Calculated properties

According to PBEsol, Nb15Co in Cmmm has a volume of 17.0 Å3/atom.

According to PET-OMAD-S (machine-learned potential), cubic InSnSb in #216 has a volume of 29.9 Å3/atom.

According to HISS, MnCuCo4Sn2 in P4/mmm (remark: doubtful: it relaxed to a cell whose proportions differ from the given one's by over 8%) has a volume of 15.0 Å3/atom.

At the PBEsol level, monoclinic AuAg2S2 in #12 shows a volume of 20.6 Å3/atom.

According to r2SCAN, ZrNbPd12Sb2 in I4/mmm (+0.8% uniaxial strain along [100]) has a volume of 16.0 Å3/atom.

At the r2SCAN level, monoclinic RhAg3Cu4 in #10 (under biaxial strain of +2.4% in the (001) plane) shows a volume of 14.4 Å3/atom.

At the PBEsol level, CuSiP2 in I-42d shows a volume of 17.5 Å3/atom.

According to r2SCAN, Ag2GeSiTe4 in Aem2 has a volume of 32.3 Å3/atom.